Simulation summary

| formula | space group | method | result |
|---|---|---|---|
| K2Tl2MnCl6 | C2/m | r2SCAN+U+rVV10 shifted to the HSE06 gap | direct absorption edge (α = 1 μm⁻¹) 4.47 eV; calculated blueshift of the absorption onset from the bandgap 0.09 eV; direct absorption edge (α = 10 μm⁻¹) 5.22 eV; absorption coefficient at 589 nm from direct transitions 0.00 per μm; ideal solar cell efficiency for a 0.5 μm thick absorber with direct absorption only 0.0 % |
| FeRh2Pt | I-4m2 | r²SCAN | compression modulus 240 GPa |
| Sn2O(SO4) | P-421c | r²SCAN | number of 2p electrons per oxygen atom in filled states 4.9; occupied O 2p band centre relative to the VBM -3.83 eV |
| As2Te2O9 | Cc | r²SCAN | E above hull 9 meV atom⁻¹; atomisation energy per atom 3.91 eV atom⁻¹; mass per unit volume 4.87 g/cm³; formation energy E_f calculated with spin–orbit coupling (SOC) -1.142 eV atom⁻¹ |